DFT results

We ran DFT-r2SCAN on Na substituting for Li in layered LiRhO2 (space group R-3m) (1 in 13) and found that its energy of substitution is 0.5 eV. When Co substituting for B in wurtzite BP (space group P63mc) (1 in 24) is calculated with GFN1-xTB (tight binding) (remark: doubtful), the calculated max. energy gap near EF is 1.885 eV. Experimentally, undoped BP (zincblende, F-43m) has a band gap of 2.1 eV (300 K). We ran DFT-HSE06 on the (110) face of Sc5AuAl4 (space group P4/mmm) (7.1 Å film) and found that its DOS near EF (about ±0.2 eV) is 0.607 states/eV per atom. We ran r²SCAN+SOC on La6Ge3I5 (space group P-1) and found that its DOS near EF (about ±0.4 eV) is 0.248 states/eV per atom. When MgCd2S2Se (space group Imm2) is calculated with DFT-HSE06, the calculated band-gap energy is 2.4 eV. When a neutral sulfur interstitial (S_i) in Ta2NbIn2S6 (space group C2) (33-atom cell, from the pure elements) is calculated with DFT-HSE06 (remark: doubtful: it includes the strain energy of another functional's geometry), the energy of formation is 1.0 eV. We ran DFT-r2SCAN on a neutral In vacancy in Mg3Rh2PdIn3 (space group P-62m) (27-atom cell) and found that its mean outward displacement of first-shell atoms from the defect site is -0.029 Å and its largest atomic shift in the host crystal is 0.218 Å. We ran MS1 on Cs2MgBr2Cl2 (space group I4/mmm) and found that its formation energy per atom is -2.0 eV/atom. We ran PET-MAD-S 1.6 (machine-learned potential) on the (001) face of OsGa2 (space group Fddd) (10.9 Å film) and found that its surface energy per unit area is 1.9 J/m². When a (0001) slab of Ge3N4 (about 8 Å thick, with Sb for the outermost N) is calculated with DFT-HSE06, the calculated Eg (direct) is 1.344 eV. We ran DFT-PBEsol on Sb substituting for Ni in NiB (space group Cmcm) (1 in 12) and found that its DOS near EF (about ±0.4 eV) is 0.458 states/eV per atom. We ran mBEEF on Pd substituting for Au in Zr2AuAl2 (space group C2/m) (16.7% Pd) and found that its DOS near EF (about ±0.4 eV) is 0.620 states/eV per atom.